{"formula": "MgCdZnO3", "sg": "Imm2", "case": "+3% [100] uniaxial strain, lateral dimensions fixed", "xc": "PBE0@PBE", "calculated E_g [eV]": 2.9}
{"formula": "hexagonal AgNiO2", "sg": "P63/mmc", "xc": "RPBE", "calculated E_g [eV]": 0.0}
{"formula": "TiGe", "sg": "F-43m", "xc": "DFT-HSE06", "calculated E_g [eV]": 0.6}
{"formula": "SrAl2HfO6", "sg": "P4/mmm", "case": "at 15 GPa", "xc": "revTPSS", "calculated E_g [eV]": 2.2}
{"formula": "Hf2Sn2PtS10", "sg": "P3m1", "xc": "rev-vdW-DF2", "calculated E_g [eV]": 0.6}
{"formula": "In6Ga2Te3Se5", "sg": "Pm", "case": "+2% (001) biaxial strain", "xc": "DFT-PBE", "remark": "doubtful: the gap is so narrow that the bands may be crossed or inverted", "calculated E_g [eV]": 0.1}
{"formula": "Cd3In2SnO8", "sg": "Cm", "xc": "HSE06@PBE", "calculated E_g [eV]": 1.7}
{"formula": "VAlO3", "sg": "R3c", "case": "spins alternating (0001) planes", "xc": "DFT (LDA)", "calculated E_g [eV]": 0.0}